Computed values

vdW-DF2 run on AlPt2Lu2 [C2/m] finished: density of states within about 0.4 eV of the Fermi level = 0.654 states/eV per atom
HSEsol run on WGe5C6 [C222], P = 6 GPa finished: density of states within about 0.4 eV of the Fermi level = 0.264 states/eV per atom
GFN1-xTB (tight binding) run on B7P2N3Sb2 [R3m] finished: density of states within about 0.4 eV of the Fermi level = 0.111 states/eV per atom
r2SCAN meta-GGA run on Sc6CoNi3Zn2 [I4mm] finished: density of states within about 0.4 eV of the Fermi level = 0.636 states/eV per atom
r2SCAN meta-GGA run on GaInMg6Sr [P4mm] finished: density of states within about 0.4 eV of the Fermi level = 0.364 states/eV per atom, highest zone-centre vibration of the computed cell = 255.1 cm⁻¹, energy of mixing from SrMg6Ga2 and SrMg6In2 in the P4/mmm structure = 1.256 meV/atom
r2SCAN meta-GGA run on Sn3Al3Fe4Mn2 [Imm2] finished: density of states within about 0.4 eV of the Fermi level = 0.496 states/eV per atom, spin polarisation near the Fermi level = -35.66 %, highest zone-centre vibration of the computed cell = 357.6 cm⁻¹, largest spin moment on one atom = 2.976 μB, energy of mixing from MnFe2Sn3 and MnFe2Al3 in the Cmmm structure = -2.955 meV/atom
DFT (PBEsol) run on GaAlRu3W [I4/mmm] finished: density of states within about 0.4 eV of the Fermi level = 0.558 states/eV per atom, highest zone-centre vibration of the computed cell = 326.1 cm⁻¹
WC run on Zr3Sc3Ru2Pd4 [I4/mmm] finished: density of states within about 0.4 eV of the Fermi level = 0.682 states/eV per atom
DFT (PBEsol) run on BiCd2Ag3O6 [C2/m], -3% equibiaxial strain in (010), other strain components zero finished: density of states within about 0.4 eV of the Fermi level = 0.211 states/eV per atom, energy relative to the unstrained cell = 26.91 meV/atom, mean in-plane stress, positive in tension = -9.960 GPa
optPBE-vdW run on TiTa2V3N6 [P3m1] finished: density of states within about 0.4 eV of the Fermi level = 0.370 states/eV per atom
r2SCAN meta-GGA run on ordered Sr0.25Ca0.75Ge [Cm] finished: density of states within about 0.4 eV of the Fermi level = 0.365 states/eV per atom, highest zone-centre vibration of the computed cell = 213.3 cm⁻¹, energy of mixing from SrGe and CaGe in the Cmcm structure = 12.02 meV/atom
MS0 run on AlTaCd2B8 [P6/mmm] finished: density of states within about 0.4 eV of the Fermi level = 0.180 states/eV per atom
v2-sregTM run on Ir5Fe [Cmmm], +2.4% strain along [100], no Poisson relaxation finished: density of states within about 0.4 eV of the Fermi level = 1.027 states/eV per atom, largest spin moment on one atom = 2.895 μB
HSE06 hybrid DFT run on ZrSe [Pnma], at the lattice parameters of TiSe finished: density of states within about 0.4 eV of the Fermi level = 0.257 states/eV per atom
revTPSS run on NiPTe [P3m1] finished: density of states within about 0.4 eV of the Fermi level = 0.444 states/eV per atom
r2SCAN meta-GGA run on HfZr3B4 [Cm] finished: density of states within about 0.4 eV of the Fermi level = 0.585 states/eV per atom, highest zone-centre vibration of the computed cell = 604.9 cm⁻¹, energy of mixing from HfB and ZrB in the Cmcm structure = 3.077 meV/atom